Computed values

We ran r²SCAN on the P-4m2 phase of InAlP2 in which carbon substitutes for 12.5% of the aluminum atoms (1.4×10²¹ dopants per cm³) (chemically ordered alloy, neutral supercell dopants, host r2SCAN lattice constants, m site symmetry, SOC neglected) (remark: not checked against measurements; another form is close in energy, and other methods may prefer it; the conduction band edge is ill-defined) and found that its shift due to doping of the lowest-lying minority-spin state of the split conduction band minimum (CBM) is -0.624 eV, its spectral weight of the lowest level of the split conduction band edge (minority spin) is 16 %, its doping-induced shift of the second-lowest level of the split conduction band edge (minority spin) is -0.090 eV, its minority-spin spectral weight carried by the second-lowest level arising from the splitting of the conduction band minimum (CBM) is 8 %, its doping shift of the third-lowest level of the split conduction-band edge in the minority-spin channel is 0.168 eV and its minority-spin weight of the third-lowest level split from the CBM is 40 %.